DFT results

(-111)-oriented monoclinic ZrO₂ after surface hydroxylation (4.5 × 10¹⁴ OH/cm² in bridging sites), surface Zr atom (bonded to 6 O, and to Cl of the adsorbate; 1.6 Å below the adsorbate-free surface's top heavy atom; one of 2 alike) beside intact adsorbed BCl3, surface coverage 0.75 nm⁻² | r2SCAN ΔSCF on r2SCAN+rVV10 geometries (remark: its lab check passed, but had no case like this; its calibration, in a metal, may not carry over; a bond of the surface opens; less sure for a transition metal in a compound) | core-level Zr 3d5/2 binding energy (from the vacuum level of the adsorbate-free surface, calibrated to one measured line) 186.30 eV